Calculated properties

amorphous InGaZnO_x (In/Ga/Zn molar ratio 2/1/1), O atom (bonded to 1 In and 2 Ga; 2.60 Å from the defect) at an O vacancy with one H 3.7 Å away (charge -1; as H on metal; the missing O was bonded to 1 In, 1 Ga and 1 Zn; the metals nearest to the vacant site are In at 2.2 Å, In at 2.6 Å, Ga at 3.3 Å, Zn at 3.6 Å and Ga at 3.8 Å)
functional: r2SCAN
remark: such values missed their lab check; a learned potential made the glass; it may ionize in a larger cell; metals trap two of the electrons, and in HSE06 such forms are almost never as stable as charge +1; includes a lasting rearrangement of the glass
quadrupole coupling C_Q of ¹⁷O: 4.67 MHz
field-gradient asymmetry η: 0.20

amorphous InGaZnO_x (In/Ga/Zn molar ratio 2/3/1), O atom (bonded to 2 In and 2 Ga at 2.01 to 2.39 Å), defect-free, melt-quenched sample 8
functional: HSE06 on r2SCAN geometries
remark: such values missed their lab check; a learned potential made the glass; the sign means little, as η is near 1
quadrupole coupling C_Q of ¹⁷O: 2.22 MHz

amorphous Ga2O3 (a-Ga2O3), O atom (bonded to 3 Ga; 3.09 Å from the defect) (the lower in coupling of 2 such) at interstitial H (charge -1; as a hydroxyl; nearest metals Ga at 2.4 Å, Ga at 2.5 Å, Ga at 2.7 Å, Ga at 2.9 Å and Ga at 3.2 Å)
functional: r2SCAN
remark: such values missed their lab check; a learned potential made the glass; metals trap two of the electrons; includes a lasting rearrangement of the glass
quadrupole coupling C_Q of ¹⁷O: 5.47 MHz
field-gradient asymmetry η: 0.49

In-Ga-O in the amorphous phase (In:Ga at. ratio 3:1), O atom (neighbours Ga at 1.85 Å (which has 4 O), In at 2.14 Å (5 O), In at 2.18 Å (5 O); 2.61 Å from the defect) at an O vacancy (charge 0; the missing O was bonded to 3 In and 1 Ga; nearest metals In at 1.5 Å, In at 2.4 Å, Ga at 2.5 Å, In at 2.6 Å and In at 2.8 Å)
functional: LAK on r2SCAN geometries
remark: such values missed their lab check; a learned potential made the glass; it may ionize in a larger cell; includes a lasting rearrangement of the glass
quadrupole coupling C_Q of ¹⁷O: 4.64 MHz
field-gradient asymmetry η: 0.41

amorphous InGaZnO_x (In/Ga/Zn molar ratio 1/2/1), O atom (bonded to 1 In, 1 Ga and 1 Zn at 1.89 to 2.05 Å), defect-free, melt-quenched sample 7
functional: HSE06 on r2SCAN geometries
remark: such values missed their lab check; a learned potential made the glass
quadrupole coupling C_Q of ¹⁷O: 5.21 MHz

In-Ga-O in the amorphous phase (In:Ga at. ratio 1:2), O atom (bonded to 1 In and 2 Ga at 1.88 to 2.18 Å), defect-free, melt-quenched sample 4
functional: HSE06 on r2SCAN geometries
remark: such values missed their lab check; a learned potential made the glass
quadrupole coupling C_Q of ¹⁷O: 6.00 MHz

amorphous In-Ga-Zn oxide (In:Ga:Zn = 3:2:1), O atom (bonded to 1 In, 1 Ga and 1 Zn; to 2 In, 1 Ga and 1 Zn without the defect; 2.47 Å from the defect) at interstitial H (charge -1; as a hydroxyl; nearest metals Ga at 2.5 Å, Ga at 2.6 Å, Ga at 2.6 Å, In at 2.8 Å and In at 2.8 Å)
functional: r2SCAN
remark: such values missed their lab check; a learned potential made the glass; it may ionize in a larger cell; metals trap two of the electrons, and in HSE06 such forms are almost never as stable as charge +1; includes a lasting rearrangement of the glass
quadrupole coupling C_Q of ¹⁷O: 3.70 MHz
field-gradient asymmetry η: 0.59

amorphous InGaZnO_x (In/Ga/Zn molar ratio 1/3/6), O atom (bonded to 2 Ga and 1 Zn; 3.84 Å from the defect) at interstitial H (charge +1; as a hydroxyl; nearest metals Zn at 2.3 Å, Zn at 2.4 Å, Zn at 2.8 Å, Zn at 2.9 Å and In at 2.9 Å)
functional: r2SCAN
remark: such values missed their lab check; a learned potential made the glass
quadrupole coupling C_Q of ¹⁷O: 5.10 MHz
field-gradient asymmetry η: 0.57

amorphous InGaZnO_x (In/Ga/Zn molar ratio 1/1/4), O atom (bonded to 1 In and 3 Zn; 3.49 Å from the defect) at interstitial H (charge -1; as a hydroxyl; nearest metals Zn at 2.3 Å, Zn at 2.5 Å, Zn at 2.5 Å, Zn at 2.6 Å and Ga at 2.9 Å)
functional: LAK on r2SCAN geometries
remark: such values missed their lab check; a learned potential made the glass; it may ionize in a larger cell; metals trap two of the electrons, and in HSE06 such forms are almost never as stable as charge +1; includes a lasting rearrangement of the glass
quadrupole coupling C_Q of ¹⁷O: 1.79 MHz

amorphous InGaZnO_x (In/Ga/Zn molar ratio 4/1/1), O atom (bonded to 3 In and 1 Ga; 3.37 Å from the defect) at an O vacancy holding two H (charge +2; as one H on metal and a hydroxyl; the missing O was bonded to 4 In; nearest metals In at 2.1 Å, In at 2.3 Å, In at 2.5 Å, In at 2.6 Å and Ga at 3.3 Å)
functional: HSE06 on r2SCAN geometries
remark: such values missed their lab check; a learned potential made the glass
quadrupole coupling C_Q of ¹⁷O: -2.68 MHz

amorphous In-Ga-Zn oxide (In:Ga:Zn = 1:4:1), O atom (bonded to 1 In and 2 Ga at 1.84 to 2.05 Å), defect-free, quenched sample 8
functional: r2SCAN
remark: such values missed their lab check; a learned potential made the glass
quadrupole coupling C_Q of ¹⁷O: 5.01 MHz
field-gradient asymmetry η: 0.18

amorphous InGaZnO_x (In/Ga/Zn molar ratio 1/3/2), O atom (bonded to 1 In, 1 Ga and 1 Zn; 1.84 Å from the defect) at interstitial H (charge -1; as a hydroxyl; nearest metals Zn at 2.3 Å, Zn at 2.4 Å, Ga at 2.6 Å, In at 2.6 Å and In at 3.0 Å)
functional: r2SCAN
remark: such values missed their lab check; a learned potential made the glass; metals trap two of the electrons, and in HSE06 such forms are almost never as stable as charge +1
quadrupole coupling C_Q of ¹⁷O: 4.96 MHz
field-gradient asymmetry η: 0.25

amorphous InGaZnO_x (In/Ga/Zn molar ratio 2/1/3), O atom (bonded to 1 In, 1 Ga and 1 Zn; 3.94 Å from the defect) at an O vacancy holding two H (charge 0; as two H on metals; the missing O was bonded to 2 In and 2 Zn; nearest metals In at 2.2 Å, In at 2.2 Å, Zn at 2.4 Å, Zn at 3.1 Å and Zn at 3.1 Å)
functional: LAK on r2SCAN geometries
remark: such values missed their lab check; a learned potential made the glass
quadrupole coupling C_Q of ¹⁷O: 4.45 MHz

amorphous In-Ga-Zn oxide (In:Ga:Zn = 2:1:2), O atom (bonded to 2 In and 1 Ga; 3.09 Å from the defect) at an O vacancy (charge +2; the missing O was bonded to 2 In and 1 Ga; nearest metals Ga at 2.0 Å, In at 2.4 Å, In at 2.4 Å, Zn at 3.1 Å and Ga at 3.3 Å)
functional: LAK on r2SCAN geometries
remark: such values missed their lab check; a learned potential made the glass
quadrupole coupling C_Q of ¹⁷O: 4.73 MHz

amorphous In-Ga-Zn oxide (In:Ga:Zn = 3:1:2), O atom (bonded to 2 In and 2 Zn; 3.68 Å from the defect) at interstitial H (charge -1; as a hydroxyl; nearest metals Ga at 2.3 Å, Zn at 2.5 Å, In at 2.6 Å, In at 2.8 Å and Zn at 2.8 Å)
functional: LAK on r2SCAN geometries
remark: such values missed their lab check; a learned potential made the glass; it may ionize in a larger cell; metals trap two of the electrons, and in HSE06 such forms are almost never as stable as charge +1
quadrupole coupling C_Q of ¹⁷O: 2.08 MHz

amorphous InGaZnO4 (cooled at 3 K/ps), O atom (bonded to 1 In and 3 Zn; 2.57 Å from the defect) at an O vacancy (charge +2; the missing O was bonded to 2 In, 1 Ga and 1 Zn; nearest metals Zn at 2.3 Å, Ga at 2.3 Å, In at 2.4 Å, In at 2.4 Å and Zn at 3.7 Å)
functional: r2SCAN
remark: such values missed their lab check; a learned potential made the glass
quadrupole coupling C_Q of ¹⁷O: 3.52 MHz
field-gradient asymmetry η: 0.31